First-principles data

| formula | case | theory | remark | average length of the bonds undergoing the stretching vibration [Å] |
|---|---|---|---|---|
| Q³ α-cristobalite SiO2(101) surface (4.9 SiOH nm⁻²) | band of the C-C stretch of CH2 bonded to two C (mixed with the bend of CH bonded to two C and Ir; 2 modes per cell) at the reacting site after the step O-H* + Ir(MeCp)(chd) → O-Ir(chd)* + MeCpH (chd = 1,3-cyclohexadiene), cell covering 1.6 square nanometres | rev-vdW-DF2 | the product may have lower forms | 1.522 |